Computed values

delafossite AgTaN2 [R-3m] (+2% biaxial strain in the (0001) plane, other dimensions held) was studied in DFT-PBE, where its mean electron mass equals 0.37 m_e.

ordered Ga0.5Al0.5N [P3m1] was studied in DFT-r2SCAN, where its volume equals 10.9 Å³/atom.